Calculations on In2Al3AsSb4 in R3m with DFT-HSE06 yield a theoretical E$_g$^dir of 0.570 eV.

With DFT-PBEsol, we obtain for TaNi4Al3 in P4/mmm a lowest zone-center optical phonon frequency (negative if imaginary) of 93.82 1/cm.

With DFT-PBEsol, we obtain for Nb$_4$LiAlC$_2$ in P-6m2 (at the lattice parameters of Nb$_4$ZnAlC$_2$) a 589 nm reflectivity of 43.02 %, an index of refraction at 589 nm of 3.184, a 589 nm extinction coefficient of 2.201, an index of refraction at 193 nm of 1.865 and a 193 nm extinction coefficient of 2.080.

With DFT-PBEsol, we obtain for AuInGeSe$_2$S$_2$ in C2 (+1.6% [100] uniaxial strain) a theoretical E$_g$^dir of 0.710 eV.

Calculations on Nb$_2$TiMo in P4/mmm (+0.5% [001] uniaxial strain) with DFT-PBEsol yield an electronic DOS in a window of about ±0.2 eV centered on the Fermi energy of 1.341 states/eV per atom, an average Fermi velocity of 3.983 10⁵ m/s, an elastic strain energy of 0.035 meV atom⁻¹ and a uniaxial stress (tension positive) of 0.816 GPa.

Calculations on Li$_2$HgSiS$_2$Se$_2$ in Fmm2 with DFT-r2SCAN yield a shear modulus (VRH average) of 18.16 GPa, an aggregate Young's modulus Y (VRH) of 47.38 GPa, a ν$_{VRH}$ of 0.305, a polycrystalline longitudinal sound velocity of 3.865 km s⁻¹ and a shear sound speed (polycrystalline) of 2.049 km s⁻¹.

With PET-OMat-S (machine-learned potential), we obtain for Mg$_5$Hg$_2$Se$_7$ in R3m (remark: without LO-TO splitting) a highest optical phonon frequency at Γ of 304 1/cm.

Calculations on Sn$_5$STe$_4$ in R-3m with DFT-PBEsol yield a length of lattice vector a of 4.375 Å, a c-axis length of 53.21 Å, a crystallographic density D$_x$ of 6.415 g/cm³ and a mean nearest-neighbour distance of 3.067 Å.